the CsCl-type NiAl Σ5(310)[001] STGB decorated with F interstitials (areal solute density 1.29 atoms/nm²) was studied in r2SCAN, where its shortest F–Al interatomic distance equals 1.86 Å and its GB expansion along the plane normal, referenced to the clean GB equals 0.09 Å.
Si on one Al site paired with F displaced from the center of a second, vacant Al site in cubic aluminum in Fm-3m, cubic (separated by 4.48 Å, their lattice sites by 4.88 Å, 1 host atom adjacent to both, 3 Al around F, 108-site supercell) was studied in r2SCAN, where its minimum F-Al distance equals 1.93 Å and its displacement of F from the ideal lattice site equals 1.56 Å.
Within r2SCAN, F at an interstitial site in cubic purple plague in Fm-3m, cubic (alternative low-energy site, F coordinated by 2 Al, 1.50 Å from the nearest ideal Al position) is found to have a minimum F-Al distance of 1.79 Å.
F migration by the interstitial mechanism in RuAl in Pm-3m (at the highest saddle for diffusion in three dimensions, F next to 3 Al and 2 Ru) was studied in r2SCAN, where its minimum F-Al distance equals 1.88 Å, its minimum F-Ru distance equals 2.12 Å, its distance from F to the nearest ideal Ru lattice site equals 1.54 Å and its F hop length equals 0.79 Å.